First-principles data

Co-Au-Al compound CoAuAl$_{3}$ (No. 156), under uniaxial strain of -2% in the [0001] direction by EAM (force field) → average volume per atom 16.9 Å3/atom
hafnium vanadium oxide (HfVO$_{4}$) (No. 4), ferromagnetic (010) planes stacked antiferromagnetically by LDA+U → maximum local spin moment 1.017 μ_B